According to LDA, a two-dimensional (2D) nanosheet of monoclinic PtSSe (space group P21/m) (1 layer) has an electron affinity of 4.64 eV.
At the rVV10 level, the neutral Si vacancy (V_Si) (site 1 of 3) in trigonal TaSiC2 (space group P3m1) (36-atom cell) shows a DOS within ~0.4 eV of E_F of 0.324 states/eV per atom.
According to MACE-MPA-0 (machine-learned potential), the (11-20) facet of trigonal Li2SnN2 (space group P-3m1) (8.1 Å film) has a surface energy of 1.23 J m-2.
According to PET-OMAD-S (machine-learned potential), the (10-10) facet of Fe2P-type Pt2Ge (5.9 Å film) has a surface energy of 1.55 J m-2.
According to SevenNet-0 (machine-learned potential), As substituting for C (5-fold site) in rhombohedral Al4C3 (space group R-3m) (under +1.5% of biaxial strain in the (0001) plane, 1 in 12) has a ΔE_sub of 0.79 eV.
At the PBE level, monoclinic Ag2P2Te5S (space group C2) shows a mean S NN distance of 2.133 Å and a mean Te NN distance of 2.577 Å.
According to PET-MAD-S 1.6 (machine-learned potential), the (1 0 0) facet of monoclinic Sc3In2N5 (space group C2/m) (14.0 Å film) has a surface energy of 3.08 J m-2.
At the MACE-MPA-0 (machine-learned potential) level, monoclinic Ni3Te4 (space group C2/m) shows a cell volume per atom of 20.8 Å3/atom.
According to LDA, a Ga substitutional on Zn (Ga_Zn) in tetragonal CuZnO2 (space group P-4m2) (under +1% of biaxial strain in the (001) plane, 12.5% Ga) has a unit-cell parameter a of 3.204 Å, a cell length c of 8.659 Å, an average bond length at the dopant site (4 nearest neighbors) of 1.860 Å and a relative variation of the volume per atom of 0.402 %.
According to HSE06, a two-dimensional (2D) nanosheet of Na2ReBr6 has a max. atomic spin moment m_s of 2.650 Bohr magnetons.
At the LDA level, a two-dimensional (2D) nanosheet of monoclinic HfZrSe4 (space group C2/m) (1 layer) shows an electron affinity of 5.42 eV.
At the rSCAN level, rock-salt ZnO (space group Fm-3m) shows a calculated VBM–CBM gap of 1.55 eV. When ZnO (P63mc) is measured, the band gap is 3.2 eV (300 K).